We ran r²SCAN+rVV10 on single Mn atom on freestanding 1H-MoSe$_2$ monolayer with two adjacent Se column vacancies (four Se atoms missing) (remark: not checked against measurements; the path didn't fully converge; assumes that the spin changes freely; leaving the opening costs more) and found that its energy barrier for passing through the monolayer from its lowest-energy site is 0.65 eV.

When a single Ta adatom on free-standing pristine monolayer 1H-MoS$_2$ under 2% biaxial tensile strain is calculated with HSE06+rVV10 on r²SCAN+rVV10 geometries (remark: not checked against measurements; a lower state that displaces an atom of the sheet isn't counted), the energy barrier for passing through the monolayer from its lowest-energy site is 1.20 eV.

When isolated Sc atom on substrate-free single-layer h-BN with a 21.8° misorientation tilt boundary of pentagons and heptagons having homonuclear N-N bonds is calculated with rev-vdW-DF2 on r²SCAN+rVV10 geometries (remark: not checked against measurements; the highest hop lies on one face, not in the crossing), the energy barrier for passing through the monolayer from its lowest-energy site is 3.64 eV.

When one Zr atom on free-standing monolayer 1H-MoSe2 with one Mo vacancy is calculated with RPBE on r²SCAN+rVV10 geometries (remark: not checked against measurements; leaving the opening costs more), the energy barrier for passing through the monolayer from its lowest-energy site is 6.10 eV.